crystal; space group; system; functional; mean Hubbard parameter U from linear-response calculations [eV]; mean extended Hubbard parameter V for metal–ligand pairs (linear response) [eV]; fraction of d character at the top of the valence band in PBEsol+U+V [%]
orthorhombic YMnO3; -; element: Mn; PBEsol+U+V; 7.18; 1.06; 28
Mn2GeO4; I-42d, no. 122; element: Mn; PBEsol+U+V; 6.72; 1.15; 22
FeVO3; R-3; element: V; PBEsol+U+V; 6.23; 1.19; 49
KTiF4; P4/mmm, no. 123; element: Ti; PBEsol+U+V; 5.19; 1.65; 78
CuNi4O5; C2/m, no. 12; element: Ni; PBEsol+U+V; 7.64; 0.75; 16
NaCuCl3; Pnma, no. 62; element: Cu; PBEsol+U+V; 8.52; 0.31; 3
CoAl2O4; Fd-3m, no. 227; element: Co; PBEsol+U+V; 7.56; 1.21; 14
LiMnO2; P21/c; element: Mn; PBEsol+U+V; 6.92; 0.98; 26
O3-LiFeO2; -; element: Fe; PBEsol+U+V; 5.54; 0.84; 14
LaAc3Fe4O12; Pm, no. 6; element: Fe; PBEsol+U+V; 6.17; 0.87; 11
YMo3O6; R3, no. 146; element: Mo; PBEsol+U+V; 4.53; 0.95; 61
MnCrO4; Cmmm, no. 65; element: Cr; PBEsol+U+V; 7.74; 1.57; 6
CuFeCl4; C2/c, no. 15; element: Cu; PBEsol+U+V; 8.06; 0.14; 12
2H-BaCoO3; P63/mmc; element: Co; PBEsol+U+V; 8.53; 1.20; 4
FeMoO3; Pnma, no. 62; element: Mo; PBEsol+U+V; 4.67; 1.12; 56
NiReF6; I4/m, no. 87; element: Ni; PBEsol+U+V; 8.63; 1.38; 62